compound  space group  method  result
Na2Si2Se5  #63  r2SCAN+rVV10  first-neighbor distance r(Si–Se) 2.20 Å; first-neighbor distance r(Na–Se) 2.97 Å
MgV2O4  #1  r2SCAN+U  first-neighbor distance r(V–O) 1.91 Å; first-neighbor distance r(Mg–O) 1.94 Å
HfTi2Ni3PdAs4  Pm  DFT-r2SCAN  first-neighbor distance r(Ni–As) 2.30 Å; first-neighbor distance r(Pd–As) 2.51 Å; first-neighbor distance r(Ti–As) 2.55 Å; first-neighbor distance r(Hf–As) 2.71 Å
Y5Ag2In  I4/mcm  DFT-r2SCAN  Ag–Ag nearest-neighbor distance 3.01 Å; first-neighbor distance r(Y–Ag) 3.07 Å; first-neighbor distance r(Y–In) 3.33 Å
Cu2AlS3  #44  DFT-r2SCAN  first-neighbor distance r(Al–S) 2.25 Å; first-neighbor distance r(Cu–S) 2.25 Å
Mn4Co8Ge3Si  #166  DFT-r2SCAN  first-neighbor distance r(Mn–Co) 2.39 Å; first-neighbor distance r(Co–Si) 2.40 Å; first-neighbor distance r(Co–Ge) 2.45 Å
VPt6Ga  P4/mmm  DFT-r2SCAN  Pt–Pt nearest-neighbor distance 2.73 Å; first-neighbor distance r(V–Pt) 2.73 Å; first-neighbor distance r(Pt–Ga) 2.76 Å
TlIrBr6  #12  r2SCAN+rVV10  first-neighbor distance r(Ir–Br) 2.48 Å; first-neighbor distance r(Tl–Br) 2.81 Å